DFT results

Crystal & Functional & Lattice contribution to the thermal conductivity along a at 300 K (Boltzmann transport, r2SCAN functional) [W m-1 K-1] & κ$_{lat}$,b (300 K, BTE, r2SCAN) [W m-1 K-1] & c-axis lattice thermal conductivity at 300 K from the Boltzmann transport equation with r2SCAN [W m-1 K-1] & Phonon MFP at 50% of cumulative κ$_{L}$ at 300 K from the Boltzmann transport equation with r2SCAN [nm] & Mean κ$_{lat}$ at 300 K with no phonon–isotope scattering (r2SCAN phonon BTE) [W m-1 K-1] & 4ph scattering rate Γ$_{4ph}$ normalised by the total rate for heat-carrying modes at 300 K (BTE with r2SCAN force constants) [%] \\
\hline
stannite CuZn$_{2}$InS$_{4}$ & r2SCAN meta-GGA & 13.70 & 13.70 & 13.58 & 239.9 & 13.85 & 17.0 \\